rev-vdW-DF2 predicts that SrPa2O6 (P-3m1) has a net magnetic moment μ of 0.00 μB per atom. r2SCAN+rVV10 predicts that Ba2ThS6 (#137) has a net magnetic moment μ of 0.00 μB per atom. r2SCAN meta-GGA predicts that Li4SrCa2Si2N6 (#12) has a net magnetic moment μ of 0.00 μB per atom. r2SCAN meta-GGA predicts that SrCu2O2 (#141) has a net magnetic moment μ of 0.00 μB per atom. r2SCAN meta-GGA predicts that RbPtAg (#7) has a net magnetic moment μ of 0.00 μB per atom. r2SCAN meta-GGA predicts that La3Ga5SnO14 (#150) has a net magnetic moment μ of 0.00 μB per atom. r2SCAN+rVV10 gives In5Bi2Te (#140) a net magnetic moment μ of 0.00 μB per atom. rev-vdW-DF2 predicts that Ti3AlC2 (#194) has a net magnetic moment μ of 0.00 μB per atom. r2SCAN meta-GGA predicts that TlAc3O6 (#36) has a net magnetic moment μ of 0.00 μB per atom. r2SCAN meta-GGA gives Ca4Bi3 (#220) a net magnetic moment μ of 0.00 μB per atom. r2SCAN meta-GGA gives KH (#225) a net magnetic moment μ of 0.00 μB per atom. OFR2 gives CoAl6Ge2 (#189) a net magnetic moment μ of 0.00 μB per atom.